Crystal	Case	Method	Remark	Result
In-Ga-Zn oxide (amorphous, 2:3:1 metal atomic ratio)	In atom (neighbours O at 2.05, 2.07, 2.09 and 2.11 Å; nearest metal Zn at 2.83 Å; 2.69 Å from the defect) at interstitial H (charge +1; as a hydroxyl; nearest metals Ga at 2.3 Å, In at 2.6 Å, In at 2.7 Å, In at 2.9 Å and In at 2.9 Å)	LAK on r²SCAN geometries	such values missed their lab check, which had only other elements; a learned potential made the glass	nuclear quadrupole interaction constant C_Q(¹¹⁵In) -219 MHz; quadrupole asymmetry parameter η 0.55
amorphous In-Ga-Zn oxide (In:Ga:Zn = 1:2:1)	In atom (bonded to 5 O; 3.27 Å from the defect) at an O vacancy holding one H (charge +1; as H on metal; the missing O was bonded to 1 In and 2 Ga; nearest metals Ga at 1.8 Å, In at 2.3 Å, Zn at 2.8 Å, Zn at 2.8 Å and Zn at 3.1 Å)	HSE06 on r²SCAN geometries	such values missed their lab check, which had only other elements; a learned potential made the glass	nuclear quadrupole interaction constant C_Q(¹¹⁵In) -291 MHz
amorphous In-Zn mixed oxide with a molar In-to-Zn ratio of 2:1	In atom (bonded to 5 O at 2.09 to 2.22 Å), quenched sample no. 7, free of defects	r²SCAN with semicore states	such values missed their lab check, which had only other elements; a learned potential made the glass; the sign means little, as η is near 1	nuclear quadrupole interaction constant C_Q(¹¹⁵In) 179 MHz
amorphous In-Ga-Zn oxide (In:Ga:Zn = 2:1:3)	In atom (bonded to 6 O; 3.24 Å from the defect) at interstitial H (charge +1; as a hydroxyl; nearest metals Zn at 2.5 Å, Zn at 2.5 Å, Zn at 2.6 Å, In at 2.7 Å and In at 3.2 Å)	HSE06 on r²SCAN geometries	such values missed their lab check, which had only other elements; a learned potential made the glass; includes a lasting rearrangement of the glass	nuclear quadrupole interaction constant C_Q(¹¹⁵In) 205 MHz
amorphous In-Ga-Zn oxide (In:Ga:Zn = 3:1:1)	In atom (neighbours O at 2.15, 2.18, 2.21, 2.23, 2.24 and 2.29 Å; nearest metal Zn at 3.14 Å; 2.35 Å from the defect) at interstitial H (charge +1; as a hydroxyl; nearest metals In at 2.4 Å, Zn at 2.5 Å, Zn at 2.6 Å, In at 2.6 Å and In at 2.6 Å)	r2SCAN	such values missed their lab check, which had only other elements; a learned potential made the glass	nuclear quadrupole interaction constant C_Q(¹¹⁵In) 181 MHz; quadrupole asymmetry parameter η 0.17
amorphous In-Zn mixed oxide with a molar In-to-Zn ratio of 1:1	In atom (bonded to 6 O; 2.56 Å from the defect) at interstitial H (charge +1; as a hydroxyl; nearest metals In at 2.6 Å, In at 2.6 Å, In at 2.8 Å, Zn at 2.9 Å and Zn at 3.1 Å)	LAK on r²SCAN geometries	such values missed their lab check, which had only other elements; a learned potential made the glass	nuclear quadrupole interaction constant C_Q(¹¹⁵In) -235 MHz
amorphous In-Zn mixed oxide with a molar In-to-Zn ratio of 5:1	In atom (bonded to 4 O; 3.16 Å from the defect) at two interstitial H from a split H2 (charge 0; as one H on metal and a hydroxyl; the metals nearest to either H are In at 1.8 Å, Zn at 2.3 Å, Zn at 2.4 Å, In at 2.8 Å and In at 2.8 Å)	LAK on r²SCAN geometries	such values missed their lab check, which had only other elements; a learned potential made the glass	nuclear quadrupole interaction constant C_Q(¹¹⁵In) 295 MHz
a-InGaZnO4 (cooling rate 270 K/ps)	In atom (bonded to 4 O; to 5 O without the defect; 1.77 Å from the defect) at an O vacancy with one H 3.5 Å away (charge -1; as H on metal; the missing O was bonded to 1 In and 3 Zn; the metals nearest to the vacant site are In at 1.6 Å, In at 1.8 Å, Zn at 2.0 Å, Zn at 3.6 Å and In at 3.9 Å)	HSE06 on r²SCAN geometries	such values missed their lab check, which had only other elements; a learned potential made the glass; metals trap two of the electrons, and in HSE06 such forms are almost never as stable as charge +1; includes a lasting rearrangement of the glass	nuclear quadrupole interaction constant C_Q(¹¹⁵In) -233 MHz
amorphous In2O3 (a-In2O3)	In atom (bonded to 6 O at 2.09 to 2.37 Å), quenched sample no. 5, free of defects	LAK on r²SCAN geometries	such values missed their lab check, which had only other elements; a learned potential made the glass	nuclear quadrupole interaction constant C_Q(¹¹⁵In) 179 MHz
amorphous In-Ga oxide (In:Ga = 2:1)	In atom (bonded to 6 O at 2.10 to 2.33 Å), defect-free, quenched sample 6	LAK on r²SCAN geometries	such values missed their lab check, which had only other elements; a learned potential made the glass	nuclear quadrupole interaction constant C_Q(¹¹⁵In) 141 MHz
amorphous In-Ga mixed oxide with a molar In-to-Ga ratio of 3:1	In atom (bonded to 5 O; 3.37 Å from the defect) at interstitial H (charge +1; as a hydroxyl; nearest metals Ga at 2.4 Å, In at 2.6 Å, In at 2.7 Å, In at 2.8 Å and In at 3.1 Å)	r2SCAN	such values missed their lab check, which had only other elements; a learned potential made the glass	nuclear quadrupole interaction constant C_Q(¹¹⁵In) -353 MHz; quadrupole asymmetry parameter η 0.57
In-Ga-Zn oxide (amorphous, 5:1:6 metal atomic ratio)	In atom (bonded to 6 O; 2.82 Å from the defect) at interstitial H (charge +1; as a hydroxyl; nearest metals Zn at 2.2 Å, In at 2.5 Å, Zn at 2.5 Å, In at 2.5 Å and In at 2.6 Å)	LAK on r²SCAN geometries	such values missed their lab check, which had only other elements; a learned potential made the glass	nuclear quadrupole interaction constant C_Q(¹¹⁵In) -118 MHz
amorphous In-Ga-Zn oxide (In:Ga:Zn = 3:2:1)	In atom (bonded to 6 O; 3.51 Å from the defect) at an O vacancy holding one H (charge +1; as H on metal; the missing O was bonded to 1 In, 1 Ga and 2 Zn; nearest metals Ga at 1.9 Å, Zn at 2.3 Å, In at 2.5 Å, Zn at 2.6 Å and Ga at 3.2 Å)	r2SCAN	such values missed their lab check, which had only other elements; a learned potential made the glass; includes a lasting rearrangement of the glass	nuclear quadrupole interaction constant C_Q(¹¹⁵In) 106 MHz; quadrupole asymmetry parameter η 0.45
amorphous In-Ga mixed oxide with a molar In-to-Ga ratio of 1:1	In atom (bonded to 6 O at 2.14 to 2.32 Å), quenched sample no. 8, free of defects	LAK on r²SCAN geometries	such values missed their lab check, which had only other elements; a learned potential made the glass	nuclear quadrupole interaction constant C_Q(¹¹⁵In) 118 MHz
In-Ga-Zn oxide (amorphous, 1:3:2 metal atomic ratio)	In atom (bonded to 6 O; 3.80 Å from the defect) at an O vacancy (charge +2; the missing O was bonded to 1 In, 2 Ga and 1 Zn; nearest metals In at 2.1 Å, Zn at 2.3 Å, Ga at 2.4 Å, Ga at 2.4 Å and In at 2.8 Å)	HSE06 on r²SCAN geometries	such values missed their lab check, which had only other elements; a learned potential made the glass	nuclear quadrupole interaction constant C_Q(¹¹⁵In) 52 MHz
In-Ga-Zn oxide (amorphous, 4:1:1 metal atomic ratio)	In atom (bonded to 6 O at 2.15 to 2.25 Å), quenched sample no. 7, free of defects	LAK on r²SCAN geometries	such values missed their lab check, which had only other elements; a learned potential made the glass	nuclear quadrupole interaction constant C_Q(¹¹⁵In) 165 MHz